DFT results

PET-OMat-S (machine-learned potential) predicts that NaAuB2Te4 (space group I422) has an enthalpy of formation of 0.15 eV atom⁻¹.
r2SCAN+rVV10 predicts that Co$_3$Ge$_2$SiTi$_3$ (space group P-6, #174) (remark: doubtful: it includes the strain energy of another functional's geometry) has an enthalpy of formation of -0.62 eV atom⁻¹.
SevenNet-0 (machine-learned potential) predicts that Mo$_2$Se$_5$Te$_3$W$_2$ (space group P3m1, #156) (remark: doubtful: it includes the strain energy of another functional's geometry) has an enthalpy of formation of -0.46 eV atom⁻¹.
GGA-PBE gives CK$_6$Se (space group P-6m2, #187) (remark: doubtful: it includes the strain energy of another functional's geometry) an enthalpy of formation of 0.26 eV atom⁻¹.